Simulation summary

We ran r2SCAN on Zr₂Si₃ (space group I4̄m2) and found that its incompressibility is 136 GPa.
When Ca₂Sb₂Te₂S₃ (space group P3̄m1) is calculated with r²SCAN+rVV10, the incompressibility is 38 GPa.
When AlHfTaO₆ (space group P2₁/c) is calculated with r2SCAN, the incompressibility is 155 GPa.
We ran r2SCAN on SiTe2 (space group I-43m) and found that its incompressibility is 12 GPa.
We ran r2SCAN on ScNi₄In (space group F4̄3m) and found that its incompressibility is 164 GPa.
We ran r2SCAN on LuBeAsTe (space group P3m1) and found that its incompressibility is 66 GPa.
When RaNiO₃ (space group P6₃/mmc) is calculated with r2SCAN, the incompressibility is 122 GPa.
When NaSc₂B₂O₂ (space group R3̄m) is calculated with r2SCAN, the incompressibility is 139 GPa.